First-principles data

DFT-r2SCAN gives Y<sub>4</sub>Pt<sub>3</sub>Cu [Pm, No. 6] a main component V<sub>zz</sub> of the EFG tensor at Cu of -5.13 ×10²¹ V/m², an EFG asymmetry parameter η at the Cu site of 0.70, a Cu quadrupolar coupling constant C<sub>Q</sub> (absolute value) of 27.3 MHz and a maximum copper nuclear quadrupole resonance (NQR) frequency of 14.7 MHz.